Simulation summary

Formula; Symmetry; Method; Shear modulus of elasticity [GPa]; Modulus of elasticity [GPa]; Poisson coefficient; Density ρ [g/cm^3]; Hydrostatic bulk modulus [GPa]; Universal anisotropy index A^U
Mg2SnSiAs4; I-4; r²SCAN+rVV10; 27.9; 72.6; 0.30; 4.07; 60.5; 0.86
TlNbV2O8; Pnma; r2SCAN meta-GGA; 16.6; 41.6; 0.25; 4.64; 22.7; 2.8